binary-encounter-Bethe (BEB) theory on Hartree-Fock orbitals with an ωB97M-V threshold gives gaseous NiCl2(NH3) (name: amminedichloronickel) (remark: not checked against measurements; Hartree-Fock's electronic state may differ from DFT's) a maximum total ionisation cross section by electron impact of 11.8 Å² and an incident electron energy at maximum ionization cross section of 76 eV.
B2GP-PLYP-D3(BJ)//ωB97X-D3(BJ) predicts that gaseous Fe(NO) (name: nitrosyliron) (remark: not checked against measurements) has an anion vertical detachment energy of 1.30 eV.
hybrid DFT (HSE06) predicts that a W-on-Zr substitution in ordered Hf0.5Zr0.5O2 (P-1) (an ordered alloy) has a ZPL energy for hole capture by the +1 charge state of 2.83 eV, a relaxation energy for hole capture in charge state +1 of 0.88 eV, an avg. phonon energy (h⁺ capture at q = +1) of 80 meV, a lower bound on the HR factor for hole capture at charge +1 of 11.1, a classical activation barrier to radiationless hole capture at a centre of charge +1 of 1.07 eV and an emission maximum assuming radiative hole capture by a center of charge +1 of 1.95 eV.
r²SCAN ΔSCF on r²SCAN+rVV10 geometries predicts that a surface O atom (bonded to 2 Ge; level with the surface's top heavy atom; one of 6 alike) of bare (110) surface of rutile GeO2 (remark: its lab check passed, but had no case like this) has an O 1s BE (vs. E_vac, one-point calibration to experiment) of 536.50 eV, an EB(O 1s) − EB(substrate O 1s) of -1.50 eV, an O 1s XPS shift due to initial-state effects, measured from the substrate's own peak of -1.75 eV and a final-state (screening) contribution to the O 1s binding energy shift from the substrate line of 0.25 eV.
r²SCAN with half a core hole gives an O atom (neighbours Ga at 1.85 Å (which has 4 O), Zn at 2.11 Å (4 O), Zn at 2.14 Å (4 O), In at 2.17 Å (6 O)) in am-InGaZnO4 (defect-free, quenched sample 2, 1 eV broadening, energy scale calibrated to ZnO's measured peak) (remark: not checked against measurements; a learned potential made the glass) a maximum cross-section σ_max of the 1st of 3 O K-edge absorption peaks of 1.19 Mb, an O K-edge XAS peak cross-section (peak 2 of 3) of 1.18 Mb and a σ_peak (O K-edge XAS, peak 3 of 3) of 1.10 Mb.
rev-vdW-DF2 gives aluminum with 3 CH3CH(CH2)CH3 ligands on the Al/Co-terminated CoAl(110) surface (remark: this method missed its lab check; some starts fell apart, so it may be short-lived) a surface binding energy of the adsorbate, Eb (negative if bound) of -1.84 eV and an E_f [reference phases: Al(s), CH4(g), H2(g)] of 5.96 eV.
HSE06//r²SCAN+rVV10 predicts that the reconstructed fluorinated rutile TiO2(110) surface with terminal and bridging F, after adsorption of 0.9 HF/nm² (1.15 nm² cell) (remark: sensitive to the slab's thickness) has a shift of the vacuum level from the unmodified surface, relative to the potential deep in the slab of -0.05 eV.
PBEsol + Boltzmann transport with a constant relaxation time gives LaAl4 (I4/mmm) (r2SCAN structure) (remark: the same calculation in r2SCAN missed its lab check on Hall coefficients for a constant mean free path) a weak-field ordinary Hall coefficient at 295 K with the magnetic field along the a axis of 2.47 ×10⁻¹⁰ m³/C, a low-field ordinary Hall coefficient RH at 295 K for B ∥ c of 5.20 ×10⁻¹⁰ m³/C and an orientationally averaged weak-field ordinary Hall coefficient at 295 K of 3.38 ×10⁻¹⁰ m³/C.